SiHCl3 adsorbed on bare α-quartz SiO2(0001) with siloxane-bridge termination, associative (non-dissociative) adsorption at 0.70 nm⁻² | r2SCAN+rVV10 | deformation energy of the surface: 0.00 eV | deformation energy of the adsorbate: 0.00 eV | interaction energy of the deformed adsorbate and surface: -0.32 eV | nonlocal dispersion term of the adsorption energy: -0.24 eV | zero-point energy change on adsorption: 0.01 eV | highest harmonic wavenumber of the adsorbate: 2299 cm-1